At the hybrid DFT (HSE06) level, interstitial B in MgZnO2 in Pmc21 (an ordered alloy) (remark: a lower state may be missing; the host's gap may be too narrow; this method missed its lab check) shows a transition level ε(3+/1+) measured from the VBM of 2.79 eV and a transition level ε(3+/1+) measured down from the CBM of 1.07 eV. At the hybrid DFT (HSE06) level, a K-on-Al substitution (K(Al)) in 2H-aluminium nitride (net spin 0 μB at charge +2 and 1 μB at charge +1) (remark: the spin is unsure; may be a broken-symmetry spin state) shows a transition level ε(2+/1+) measured from the VBM of 0.62 eV and a transition level ε(2+/1+) measured down from the CBM of 4.97 eV. According to hybrid DFT (HSE06), a Sn-on-Se substitution (Sn(Se)) in tetragonal MgZnSe2 in P-4m2, no. 115 (an ordered alloy) (remark: a charge may not be stable; the host's gap may be too narrow) has a transition level ε(3+/2+) measured from the VBM of 0.93 eV, a transition level ε(3+/2+) measured down from the CBM of 2.01 eV, a transition level ε(2+/1+) measured from the VBM of 1.00 eV and a transition level ε(2+/1+) measured down from the CBM of 1.95 eV. At the DD-r²SCAN level, P on Se's site in 2H-WSe2 in P63/mmc (net spin 1 μB at charge 0 and 0 μB at charge -1) (remark: depends on the cell's size) shows a transition level ε(0/1-) measured from the VBM of 0.19 eV and a transition level ε(0/1-) measured down from the CBM of 1.26 eV. According to PBEsol on r²SCAN geometries, an Mo atom dissolved interstitially in amorphous ZrO2 (mean over cells' lowest sites) (remark: not checked against measurements; a learned potential made the glass; an electronic state is unsure; this method may prefer other sites; charge or spin leaves the guest in some cells) has a transition level ε(2+/0) measured from the VBM of 2.64 eV. According to hybrid DFT (HSE06), a vanadium-on-Mg substitution in B1 magnesium monoxide (in its lowest form at each charge) (remark: not checked against measurements) has a transition level ε(1+/0) measured from the VBM of 3.72 eV, a pressure coefficient of ε(+1/0) − E_V of 9 meV/GPa and a pressure coefficient of E_C − ε(+1/0) of 55 meV/GPa. According to DFT (r2SCAN), B on C's site next to interstitial H in 4H-SiC in P63mc (on the quasi-cubic site of C, net spin 1 μB at charge -1 and 0 μB at charge -2) (remark: one charge is never the lowest (negative U); the pair isn't bound at some charges; this method missed its lab check) has a transition level ε(1-/2-) measured from the VBM of 1.93 eV and a transition level ε(1-/2-) measured down from the CBM of 0.67 eV. At the hybrid DFT (HSE06) level, a Si-on-As substitution next to a missing B atom (Si(As)–v(B)) in c-boron monoarsenide (in its lowest form at each charge) (remark: not checked against measurements) shows a transition level ε(1-/2-) measured from the VBM of 1.02 eV, a pressure coefficient of ε(-1/-2) − E_V of -7 meV/GPa and a pressure coefficient of E_C − ε(-1/-2) of 0 meV/GPa. According to hybrid DFT (HSE06), a Hf-on-Si substitution next to the O interstitial (Hf(Si)–O(i)) in β-trisilicon tetranitride (net spin 1 μB at charge -1 and 0 μB at charge -2, in a metastable form at charge -1) (remark: one charge is never the lowest (negative U)) has a transition level ε(1-/2-) measured from the VBM of 1.87 eV and a transition level ε(1-/2-) measured down from the CBM of 3.90 eV. At the hybrid DFT (HSE06) level, Fe on Zn's site in MgZn7Se8 in F-43m (an ordered alloy, on the 24g site with 4 Se neighbours at a mean 2.46 Å) (remark: less sure for a partly filled d or f shell; the host's gap may be too narrow; this method missed its lab check) shows a transition level ε(1+/0) measured from the VBM of 0.35 eV and a transition level ε(1+/0) measured down from the CBM of 2.15 eV. According to HSEsol, a F-on-O substitution next to an Y-on-Zr substitution (F(O)–Y(Zr)) in baddeleyite (zirconium(IV) oxide) (in its lowest form at each charge) (remark: not checked against measurements) has a transition level ε(1+/0) measured from the VBM of 0.27 eV, a pressure coefficient of ε(+1/0) − E_V of 11 meV/GPa and a pressure coefficient of E_C − ε(+1/0) of -5 meV/GPa. According to DD-r²SCAN, a Hf-on-Ge substitution (Hf(Ge)) in quartz-type germanium(IV) oxide (net spin 1 μB at charge +1 and 0 μB at charge 0) has a transition level ε(1+/0) measured from the VBM of 1.44 eV and a transition level ε(1+/0) measured down from the CBM of 6.39 eV. At the DD-RSH-CAM level, a Ru-on-La substitution (Ru(La)) in rhombohedral perovskite lanthanum aluminium oxide (remark: less sure for a partly filled d or f shell; r2SCAN misplaces the host's 4f levels; the host's gap may be too wide) shows a transition level ε(1-/2-) measured from the VBM of 4.18 eV and a transition level ε(1-/2-) measured down from the CBM of 2.23 eV. According to DD-r²SCAN, an In-on-Ga substitution next to a missing Ga atom (In(Ga)–v(Ga)) in wurtzite gallium mononitride in P63mc, no. 186 (net spin 2 μB at charge -1 and 1 μB at charge -2, in a metastable form at charge -2) has a transition level ε(1-/2-) measured from the VBM of 2.16 eV and a transition level ε(1-/2-) measured down from the CBM of 1.53 eV. According to r²SCAN with HSE06 band edges + a hydrogenic model with r²SCAN's band mass, a Te-on-Sb substitution (Te(Sb)) in cubic Al8SbAs7 in F-43m, no. 216 (an ordered alloy) (remark: this method missed its lab check) has a transition level ε(1+/0) measured from the VBM of 1.62 eV and a transition level ε(1+/0) measured down from the CBM of 0.03 eV. According to DD-r²SCAN, a P-on-Si substitution next to an Y-on-Zr substitution (P(Si)–Y(Zr)) in zircon (ZrSiO4) (in its lowest form at each charge) (remark: not checked against measurements) has a transition level ε(1+/0) measured from the VBM of 0.69 eV, a pressure coefficient of ε(+1/0) − E_V of -10 meV/GPa and a pressure coefficient of E_C − ε(+1/0) of 37 meV/GPa. At the r²SCAN with HSE06 band edges level, a Zn-on-Bi substitution (Zn(Bi)) in ferroelectric strontium bismuth tantalum oxide (remark: the host's gap is unsure; the carriers probably lie mostly on the host's atoms; this method missed its lab check) shows a transition level ε(2+/1-) measured from the VBM of 1.00 eV and a transition level ε(2+/1-) measured down from the CBM of 2.76 eV. At the DD-RSH-CAM level, the F interstitial (F(i)) in luzonite-type Ga3AlAs4 (an ordered alloy) (remark: a lower state may be missing; this method missed its lab check) shows a transition level ε(1+/1-) measured from the VBM of 0.28 eV and a transition level ε(1+/1-) measured down from the CBM of 1.62 eV. In experiments on ZnS (phase not stated), the defect level above the valence band is 720 meV (for Ag, acceptor). According to DD-r²SCAN, an Ag-on-Zn substitution (Ag(Zn)) in sphalerite (zinc monosulfide) (net spin 1 μB at charge 0 and 0 μB at charge -1) has a transition level ε(0/1-) measured from the VBM of 0.80 eV and a transition level ε(0/1-) measured down from the CBM of 3.14 eV. According to DFT (r2SCAN), N on O's site next to Ta on Sn's site in rutile SnO2 in P42/mnm (in its lowest form at each charge) (remark: the pair may not be bound; its two charges lie on unlike sites or axes; not checked against measurements) has a transition level ε(1+/0) measured from the VBM of 0.71 eV, a pressure coefficient of ε(+1/0) − E_V of -6 meV/GPa and a pressure coefficient of E_C − ε(+1/0) of 60 meV/GPa. According to hybrid DFT (HSE06), the F-adatom defect on free-standing monolayer SnSe in the puckered phase (remark: such values missed their lab check) has a transition level ε(1+/1-) measured from the VBM of 0.48 eV, a transition level ε(1+/1-) measured down from the CBM of 1.12 eV and a (+1/-1) transition level referenced to vacuum of -4.29 eV. At the hybrid DFT (HSE06) level, an Au-on-Si substitution (Au(Si)) in zinc-blende SiGe (an ordered alloy, net spin 2 μB at charge +1 and 1 μB at charge 0) (remark: the spin is unsure) shows a transition level ε(1+/0) measured from the VBM of 0.17 eV and a transition level ε(1+/0) measured down from the CBM of 0.92 eV. According to DFT (r2SCAN), a C-on-O substitution next to a Sr-on-Hf substitution (C(O)–Sr(Hf)) in ferroelectric orthorhombic hafnium(IV) oxide (in its lowest form at each charge) (remark: not checked against measurements) has a transition level ε(0/1-) measured from the VBM of 2.44 eV, a pressure coefficient of ε(0/-1) − E_V of 15 meV/GPa and a pressure coefficient of E_C − ε(0/-1) of -4 meV/GPa. At the DD-RSH-CAM level, a Re-on-Al substitution (Re(Al)) in tetragonal Al2SbAs in P-4m2, no. 115 (an ordered alloy) (remark: spin-orbit coupling matters here, and is left out; less sure for a partly filled d or f shell; a charge may not be stable) shows a transition level ε(2+/1+) measured from the VBM of 0.03 eV, a transition level ε(2+/1+) measured down from the CBM of 1.40 eV, a transition level ε(0/1-) measured from the VBM of 1.37 eV and a transition level ε(0/1-) measured down from the CBM of 0.06 eV. According to hybrid DFT (HSE06), Ba on Al's site in Ga3AlP4 in P-43m (an ordered alloy) (remark: not checked against measurements) has a transition level ε(1+/0) measured from the VBM of 0.39 eV, a transition level ε(1+/0) measured down from the CBM of 1.90 eV, a transition level ε(0/1-) measured from the VBM of 0.88 eV and a transition level ε(0/1-) measured down from the CBM of 1.41 eV. According to DD-r²SCAN, a Mg-on-Ti substitution (Mg(Ti)) in rutile titanium(IV) oxide (net spin 0 μB at charge 0 and 1 μB at charge -1, in a metastable form at charge -1) (remark: the same atoms are lower as another defect; one charge is never the lowest (negative U); depends on the cell's size) has a transition level ε(0/1-) measured from the VBM of 3.03 eV and a transition level ε(0/1-) measured down from the CBM of 0.44 eV. At the hybrid DFT (HSE06) level, a missing Te atom (v(Te)) in cubic zinc telluride (net spin 1 μB at charge +1 and 0 μB at charge 0) (remark: one charge is never the lowest (negative U)) shows a transition level ε(1+/0) measured from the VBM of 0.56 eV and a transition level ε(1+/0) measured down from the CBM of 1.68 eV. At the hybrid DFT (HSE06) level, Si on Sn's site in free-standing monolayer SnS (puckered) (remark: the same atoms are lower as another defect; such values missed their lab check) shows a transition level ε(2+/1+) measured from the VBM of 0.21 eV, a transition level ε(2+/1+) measured down from the CBM of 2.02 eV, a (+2/+1) transition level referenced to vacuum of -5.00 eV, a transition level ε(1+/0) measured from the VBM of 0.66 eV, a transition level ε(1+/0) measured down from the CBM of 1.57 eV and a (+1/0) transition level referenced to vacuum of -4.55 eV. According to HISS, a Na-on-Ga substitution (Na(Ga)) in monoclinic gallium sesquioxide (on the Ga site with 6 O neighbours at a mean 2.00 Å, net spin 2 μB at charge +2 and 1 μB at charge +1) (remark: this method missed its lab check) has a transition level ε(2+/1+) measured from the VBM of 1.08 eV and a transition level ε(2+/1+) measured down from the CBM of 4.31 eV. According to HSE06 + a hydrogenic model with r²SCAN's band mass, a Li-on-In substitution (Li(In)) in zinc-blende indium monoantimonide in F-43m, no. 216 (remark: an unsure finite-size correction; spin-orbit coupling matters here, and is left out; this method missed its lab check) has a transition level ε(0/1-) measured from the VBM of 0.02 eV, a transition level ε(0/1-) measured down from the CBM of 0.35 eV, a transition level ε(1-/2-) measured from the VBM of 0.07 eV and a transition level ε(1-/2-) measured down from the CBM of 0.30 eV. At the G0W0 from r²SCAN + r²SCAN relaxation energies level, a Si-on-O substitution (Si(O)) in hafnium zirconate in Cmmm, no. 65 (on the 4g site with 1 Hf + 2 Zr neighbours at a mean 2.10 Å) (remark: a charge may not be stable; the host's gap may be too narrow; not converged with the cell's size; not checked against measurements) shows a transition level ε(3-/4-) measured from the VBM of 4.95 eV. At the HSEsol level, a Na-on-Zn substitution next to a Na-on-Zn substitution (Na(Zn)–Na(Zn)) in wurtzite zinc monoxide (in its lowest form at each charge) (remark: the pair may not be bound; not checked against measurements) shows a transition level ε(1-/2-) measured from the VBM of 0.97 eV, a pressure coefficient of ε(-1/-2) − E_V of -9 meV/GPa and a pressure coefficient of E_C − ε(-1/-2) of 23 meV/GPa.